Calculated properties

Formula	Theory	Remark	Adatom–W bond length (shortest) at the lowest-barrier diffusion transition state [Å]	Elevation above the unadsorbed surface's outermost atom at the activated state of the easiest hop [Å]	Bader charge at the saddle point for the most favorable hop [e]	Magnitude of the Hirshfeld atomic spin population N↑ − N↓ of the adatom at the easiest hop's saddle point [Bohr magnetons]
P_1 on W(100)	r2SCAN+rVV10	the slab's magnetism may be an artefact	2.37	1.80	-0.78	0.00